| formula | system | method | remark | result |
|---|---|---|---|---|
| gaseous V(CF3)Cl3 | name: trichloro(trifluoromethyl)vanadium | ωB97M-V//ωB97X-D3(BJ) | - | proportion of V 3d character in the vertically ionised molecular orbital 75 %; proportion of Cl 3p character in the vertically ionised molecular orbital 22 %; RMS radius of the orbital vacated by vertical ionization 1.3 Å |
| elementary step SiHF3* + * → SiF3* + H* on Mo(111) | - | harmonic transition-state theory on RPBE//rev-vdW-DF2 | it probably has a faster way to split; no saddle was found on the path | log10 of the reverse rate constant in s⁻¹ at 300 °C, per site at unit coverages 0.4; log₁₀ of the surface reaction probability per collision from the gas phase at 300 °C -3.6 |
| the gas-phase reaction GaF2(OH) → GaF2 + OH | - | a collision-limit estimate on ωB97M(2)//PBE0-D3(BJ) | not checked against measurements | upper-limit estimate of log10(k∞ / s⁻¹) at T = 200 °C -28.2; upper-limit estimate of log10(k∞ / s⁻¹) at T = 300 °C -20.2; upper-limit estimate of log10(k∞ / s⁻¹) at T = 400 °C -14.6 |
| the transition state in the aqueous cleavage of the Si-N bond of Si(NHSiH3)2(OH)-NHSiH3 (a cluster model of silicon nitride) by water | 3 further explicit waters, in pure water, direct path with no adduct; at this point: Si-O forms, Si-N breaks and 3 H transfers | ωB97M-V/SMD//B3LYP-D4 | - | Wiberg bond index (WBI) for the Si-N bond to the departing group 0.20; intrinsic atomic orbital (IAO) charge on the Si center 1.76 e; partial charge on the leaving nitrogen from intrinsic atomic orbital analysis -0.97 e; Wiberg bond index (WBI) for the incipient Si–O bond 0.39 |